r²SCAN+rVV10 gives an unsupported 6-cation-layer HfO$_{2}$ (101) slab cleaved from the tetragonal P42/nmc phase (indexed on a 3.6 × 3.6 × 5.2 Å cell, bare, doped with 1 Be for Hf and 1 O vacancy per 45 Å² cell, dopants in the outermost cation layer) (remark: not checked against measurements; the doped film is only metastable) a solution energy (taking up wurtzite BeO and giving off monoclinic HfO2) of 1.014 eV per Be and a change on doping in the vacuum-level step (face near the dopants minus far face) of 0.08 eV.